Task: estimate the SCAN result for Au substituting for Pt (site 1 of 2) in Ti6Pt7Al16 (Fm-3m) (1 in 7).
Answer: density of states within about 0.4 eV of the Fermi energy 0.303 states/eV per atom

Task: estimate the HSE06 hybrid DFT result for Ge substituting for Cu in B2 CuPd (site fraction 1/16).
Answer: density of states within about 0.4 eV of the Fermi energy 0.217 states/eV per atom

Task: estimate the r2SCAN meta-GGA result for a neutral O interstitial in rhombohedral Ni3Mn2Ge (R-3m, No. 166) (supercell size: 24 atoms).
Answer: density of states within about 0.4 eV of the Fermi energy 0.490 states/eV per atom, spin polarization P close to the Fermi level -10.78 %, net μ_spin per cell 35.44 μB and largest on-site spin moment 4.001 μB

Task: estimate the DFT (PBEsol) result for Mg substituting for V in ZnV2O4 (I41/amd) (1 in 8).
Answer: density of states within about 0.4 eV of the Fermi energy 0.559 states/eV per atom, spin polarization P close to the Fermi level 2.47 %, net μ_spin per cell 1.347 μB and largest on-site spin moment 1.266 μB

Q: What does DFT-LDA give for Sc substituting for Hf in trigonal HfCu2P2 (P-3m1, No. 164) (site fraction 1/6)?
A: The density of states within about 0.4 eV of the Fermi energy is 0.149 states/eV per atom.

Task: estimate the r2SCAN meta-GGA result for a neutral Cr interstitial in CrSnO4 (I-4m2) (30-atom cell) (remark: doubtful).
Answer: density of states within about 0.4 eV of the Fermi energy 0.123 states/eV per atom, spin polarization P close to the Fermi level 100 %, net μ_spin per cell 16 μB and largest on-site spin moment 2.414 μB

Task: estimate the PBEsol+U result for Pb2UCoO6 (Fm-3m) (remark: doubtful).
Answer: density of states within about 0.4 eV of the Fermi energy 0.364 states/eV per atom and spin polarization P close to the Fermi level -99.52 %

Task: estimate the HSE06 hybrid DFT result for Au substituting for Pd in tetragonal Ni2PtPdGe2 (P4mm, No. 99) (site fraction 1/4).
Answer: density of states within about 0.4 eV of the Fermi energy 0.223 states/eV per atom

Task: estimate the DFT (PBEsol) result for Nb2Mn3Pd (P63/mmc).
Answer: density of states within about 0.4 eV of the Fermi energy 0.985 states/eV per atom

Task: estimate the HSE06 hybrid DFT result for triclinic Si6CSn4Ge (P1, No. 1).
Answer: density of states within about 0.4 eV of the Fermi energy 0.025 states/eV per atom

Q: What does DFT (PBEsol) give for Cu substituting for Co (next to 5 Co, 1 Ru and 8 Si) in tetragonal Co4RuSi5 (P4/mmm, No. 123) (site fraction 1/16)?
A: The density of states within about 0.4 eV of the Fermi energy is 0.627 states/eV per atom, the spin polarization P close to the Fermi level is -6.13 % and the largest on-site spin moment is 0.491 μB.

Q: What does DFT (PBEsol) give for Li substituting for Pd (14-fold site) in hexagonal In3AuPd5 (P63/mcm, No. 193) (site fraction 1/20)?
A: The density of states within about 0.4 eV of the Fermi energy is 0.363 states/eV per atom.

Q: What does DFT-LDA give for Sr2IrRhO8 (C2)?
A: The density of states within about 0.4 eV of the Fermi energy is 0.796 states/eV per atom.

Q: What does HSE06 hybrid DFT give for Rb substituting for K in tetragonal AuK2Br4 (P4/mmm, No. 123) (site fraction 1/8)?
A: The density of states within about 0.4 eV of the Fermi energy is 0.301 states/eV per atom.

Task: estimate the r2SCAN meta-GGA result for Zn substituting for Al in Mg4Pt5Al (P4/mmm) (1 in 4).
Answer: density of states within about 0.4 eV of the Fermi energy 0.230 states/eV per atom

Q: What does HSE06 hybrid DFT give for orthorhombic NiCoTi2Si2 (Pmc21, No. 26) (remark: doubtful: the average over energy may be far from the value at the Fermi level itself, and can even change the other way)?
A: The density of states within about 0.4 eV of the Fermi energy is 0.474 states/eV per atom.

Q: What does r2SCAN-L give for Mn5Si3-type Y5Si3?
A: The density of states within about 0.4 eV of the Fermi energy is 0.602 states/eV per atom.

Task: estimate the HSE06 hybrid DFT result for the neutral Y self-interstitial in rhombohedral Y8C3NS4 (R-3m, No. 166) (supercell size: 32 atoms).
Answer: density of states within about 0.4 eV of the Fermi energy 0.179 states/eV per atom

Task: estimate the HSE06 hybrid DFT result for a neutral Y-on-Mg antisite in tetragonal YLa2MgO (P4/mmm, No. 123) (supercell size: 40 atoms).
Answer: density of states within about 0.4 eV of the Fermi energy 0.671 states/eV per atom

Task: estimate the HSE06 hybrid DFT result for trigonal CoSe (cobalt(II) selenide) (P-3m1, No. 164).
Answer: density of states within about 0.4 eV of the Fermi energy 0.650 states/eV per atom

Task: estimate the r2SCAN+SOC result for Pb substituting for In in hexagonal In2PtY6 (P-62m, No. 189) (site fraction 1/6).
Answer: density of states within about 0.4 eV of the Fermi energy 1.200 states/eV per atom

Q: What does r2SCAN meta-GGA give for monoclinic Mo4TaS6Se4 (Cm, No. 8)?
A: The density of states within about 0.4 eV of the Fermi energy is 0.231 states/eV per atom.

Task: estimate the r2SCAN+SOC result for the neutral Y vacancy (8-fold site) in tetragonal Y2Mg3 (P4/mmm, No. 123) (supercell size: 40 atoms).
Answer: density of states within about 0.4 eV of the Fermi energy 0.794 states/eV per atom

Task: estimate the AM05 result for Ni substituting for Cu in cubic CuCoTi2 (Fm-3m, No. 225) (site fraction 1/8).
Answer: density of states within about 0.4 eV of the Fermi energy 1.231 states/eV per atom